Simulation summary

Q: What does PBEsol on HSE06 geometries give for a gallium-site vacancy adjacent to tellurium on the arsenic site ($\mathrm{V_{Ga}}$–$\mathrm{Te_{As}}$) in zincblende GaAs in No. 216 (charge -1, spin 1/2, about Cs symmetry, nucleus: Te with 3 Ga at 2.63 to 2.65 Å, part of the defect, 3.71 Å from the atom with the most spin) (remark: sensitive to the k-mesh; rough, as it's sensitive to the k-mesh; the isotropic part lacks core polarization; in a test radical the isotropic part was over 25% off the all-electron value)?
A: The A$_{iso}$(¹²⁵Te) is 11.8 MHz and the anisotropic ¹²⁵Te hyperfine constant b (A∥ = a + 2b) is -10.7 MHz.